Compound; Case; Functional; Remark; C-13 isotropic hyperfine constant (A_iso) on the maximum-spin atom, charge state -2 [MHz]
Si vacancy with added H near the interface of SiO2 on 4H-SiC(11-20); Δz = 2.3 Å into 4H-SiC from interface 1; hybrid DFT (HSE06); "one site in one model; this method missed its lab check"; 115.5